Task: estimate the r2SCAN result for a Cd_Zn center in rhombohedral ZnReF₆ (R-3) (1 in 4).
Answer: cell parameter a 5.101 Å, c lattice constant 14.18 Å, average nearest-neighbor distance at the 6-coordinate dopant site 2.198 Å and volume change per atom 2.724 %